## La3Mg2Ag3 (space group P6_3/mcm)
DFT (r2SCAN) results
(ρλ)_max (worst transport axis): 30.3 ×10⁻¹⁶ Ω m²

## GeNb2O6 (space group R3)
DFT (r2SCAN) results
hole eff. mass (ab plane): 12 m_e
c-axis hole effective mass: 5.6 m_e

## YbAl2Si2O8 (space group P-3c1)
DFT (r2SCAN) results
interband part of Im ε(ω) at a photon energy of 3 eV: 1.0
interband part of Im ε(ω) at a photon energy of 5 eV: 0.06

## Cs2TlScI6 (space group R-3)
r2SCAN+rVV10 results
E above hull: 33 meV per atom
cohesive energy of the solid: 3.12 eV atom⁻¹
crystal density: 4.68 g/cm3
DFT+SOC formation energy: -1.409 eV atom⁻¹

## TaCrGaC (space group P-3m1)
DFT (r2SCAN) results
distance between the nearest chromium and carbon atoms: 2.03 Å
distance between the nearest tantalum and carbon atoms: 2.17 Å
distance between the nearest chromium and gallium atoms: 2.73 Å

## Cs2HgZn2Br6 (space group P-1)
r2SCAN+rVV10 results
mean Bader basin volume V_Bader of Cs: 39.1 Å³
mean Bader basin volume V_Bader of Hg: 42.5 Å³
mean Bader basin volume V_Bader of Zn: 13.1 Å³
mean Bader basin volume V_Bader of Br: 40.3 Å³

## MgGa12Al6 (space group R-3m)
DFT (r2SCAN) results
L* value: 94
a*: 0.00
CIELAB b* (+ yellow, − blue): 1
C*: 1

## RbAgMnCl4 (space group P2_1/m)
r2SCAN+U+rVV10 results
cell volume per atom: 26.7 Å3/atom

## La3Mg3PtAu2 (space group P-62m)
DFT (r2SCAN) results
stiffness matrix element C11: 84.2 GPa
stiffness matrix element C12: 47.2 GPa
stiffness matrix element C13: 60.4 GPa
stiffness matrix element C33: 88.9 GPa
stiffness matrix element C44: 28.4 GPa

## Pb2CdBr6 (space group P-3)
hybrid DFT (HSE06) results
calculated direct gap E_g^dir: 3.98 eV
calculated energy gap including spin-orbit interaction: 3.44 eV
calculated spin-orbit-corrected direct band-gap energy: 3.46 eV

## YPtAl3 (space group I4mm)
DFT (r2SCAN) results
4d orbital population per Y atom (occupied states): 2.0
E_F-referenced center of mass of the occupied Y 4d partial DOS: -2.19 eV
5d orbital population per Pt atom (occupied states): 9.1
E_F-referenced center of mass of the occupied Pt 5d partial DOS: -4.11 eV
3p orbital population per Al atom (occupied states): 2.2
E_F-referenced center of mass of the occupied Al 3p partial DOS: -3.28 eV

## UNiPN (space group P4/nmm)
DFT (r2SCAN) results
ΔE_f: -1.27 eV atom⁻¹